- Ca3Fe2CuO6 [C2/m]: DFT (PBEsol) alloy formation enthalpy from the P4/mmm parent compounds CaCuO2 and CaFeO2 -6.252 meV/atom, Poisson's ratio (Voigt–Reuss–Hill average) 0.279, longitudinal sound speed in the polycrystalline material 6.438 km s⁻¹, transverse elastic wave velocity in the polycrystal 3.567 km s⁻¹, θ_D from elastic constants 525.7 K